{"formula": "C6H8Be2F6N4", "sg": "C2/c, No. 15", "xc": "r²SCAN+rVV10 shifted to the HSE06 gap", "refractive index n (λ → ∞)": 1.64, "ε_inf": 2.68, "index of refraction n for 589 nm light": 1.66, "long-wavelength birefringence": 0.075, "optical birefringence at 589 nm": 0.078, "Abbe number Vd": 33}
{"formula": "SiO2", "sg": "P212121", "lab value": "SiO2 (amorphous): refractive index 1.46 (glass), electronic permittivity 2.13; SiO2 (quartz, P3121): size of the birefringence 0.009 (approximate value)", "xc": "r²SCAN shifted to the HSE06 gap", "refractive index n (λ → ∞)": 1.45, "ε_inf": 2.10, "index of refraction n for 589 nm light": 1.46, "long-wavelength birefringence": 0.002, "optical birefringence at 589 nm": 0.002, "Abbe number Vd": 90}
{"formula": "YbNi2F8 (ytterbium nickel fluoride)", "sg": "C2, No. 5", "xc": "r²SCAN+U shifted to the HSE06 gap", "refractive index n (λ → ∞)": 1.74, "ε_inf": 3.03, "index of refraction n for 589 nm light": 2.02, "long-wavelength birefringence": 0.244, "optical birefringence at 589 nm": 0.577, "photon energy at which the direct absorption coefficient reaches 1 μm⁻¹ [eV]": 2.03}
{"formula": "Tl3Sm2HoTe6 (thallium samarium holmium telluride)", "sg": "C2/m, No. 12", "xc": "r²SCAN+rVV10 shifted to the HSE06 gap", "refractive index n (λ → ∞)": 3.02, "ε_inf": 9.11, "index of refraction n for 589 nm light": 3.56, "long-wavelength birefringence": 0.048, "optical birefringence at 589 nm": 0.041, "photon energy at which the direct absorption coefficient reaches 1 μm⁻¹ [eV]": 2.24}
{"formula": "Tl2CuSbS4", "sg": "I-4", "xc": "r²SCAN+rVV10 shifted to the HSE06 gap", "refractive index n (λ → ∞)": 2.93, "ε_inf": 8.58, "index of refraction n for 589 nm light": 3.68, "long-wavelength birefringence": 0.374, "optical birefringence at 589 nm": 0.241, "photon energy at which the direct absorption coefficient reaches 1 μm⁻¹ [eV]": 1.65}
{"formula": "C8H16Cu4I4S4", "sg": "P4/n, No. 85", "xc": "r²SCAN+rVV10 shifted to the HSE06 gap", "refractive index n (λ → ∞)": 2.02, "ε_inf": 4.10, "index of refraction n for 589 nm light": 2.11, "long-wavelength birefringence": 0.086, "optical birefringence at 589 nm": 0.106, "Abbe number Vd": 14}
{"formula": "Li2InVF6 (lithium indium vanadium fluoride)", "sg": "P1, No. 1", "xc": "r²SCAN+U shifted to the HSE06 gap", "refractive index n (λ → ∞)": 1.60, "ε_inf": 2.56, "index of refraction n for 589 nm light": 1.63, "long-wavelength birefringence": 0.033, "optical birefringence at 589 nm": 0.036, "Abbe number Vd": 31}
{"formula": "CsNa2MoF6 (cesium sodium molybdenum fluoride)", "sg": "P21/c, No. 14", "xc": "r²SCAN+U shifted to the HSE06 gap", "refractive index n (λ → ∞)": 1.49, "ε_inf": 2.22, "index of refraction n for 589 nm light": 1.50, "long-wavelength birefringence": 0.009, "optical birefringence at 589 nm": 0.009, "Abbe number Vd": 62}
{"formula": "LaAuSnTe3 (lanthanum gold tin telluride)", "sg": "Cmcm, No. 63", "xc": "r²SCAN+rVV10 shifted to the HSE06 gap", "refractive index n (λ → ∞)": 3.88, "ε_inf": 15.1, "index of refraction n for 589 nm light": 4.96, "long-wavelength birefringence": 0.531, "optical birefringence at 589 nm": 1.241, "photon energy at which the direct absorption coefficient reaches 1 μm⁻¹ [eV]": 1.40}
{"formula": "ZrH2Po", "sg": "R3m, No. 160", "xc": "r²SCAN shifted to the HSE06 gap", "refractive index n (λ → ∞)": 4.51, "ε_inf": 20.4, "index of refraction n for 589 nm light": 3.21, "long-wavelength birefringence": 0.834, "optical birefringence at 589 nm": 1.449, "photon energy at which the direct absorption coefficient reaches 1 μm⁻¹ [eV]": 1.03}
{"formula": "lanthanum disilicate", "sg": "C2/m, No. 12", "lab value": "La2Si2O7 (phase not stated): refractive index 1.752 (at 589 nm, least principal value)", "xc": "r²SCAN shifted to the HSE06 gap", "refractive index n (λ → ∞)": 1.74, "ε_inf": 3.03, "index of refraction n for 589 nm light": 1.76, "long-wavelength birefringence": 0.062, "optical birefringence at 589 nm": 0.065, "Abbe number Vd": 56}
{"formula": "ordered BeSe0.5S0.5", "sg": "I-42d, No. 122", "xc": "r²SCAN shifted to the HSE06 gap", "refractive index n (λ → ∞)": 2.30, "ε_inf": 5.29, "index of refraction n for 589 nm light": 2.37, "long-wavelength birefringence": 0.002, "optical birefringence at 589 nm": 0.002, "Abbe number Vd": 28}